Within r²SCAN (on a learned potential's structures, which DFT didn't relax again where its forces were small, with any size correction from that potential's own relaxations), MgCeF6 (Fm-3m) (ion: Mg, by: vacancy, directions: 1) is found to have a migration energy for vacancy-mediated Mg diffusion along the most favorable pathway of 2.10 eV.